When a neutral O vacancy (next to 1 Mg, 2 Sn and 1 Zn) in Mg3ZnSn2O8 (Imm2) (28-atom cell, from the pure elements) is calculated with HSE06 (remark: doubtful: it includes the strain energy of another functional's geometry), the formation enthalpy is 4.7 eV.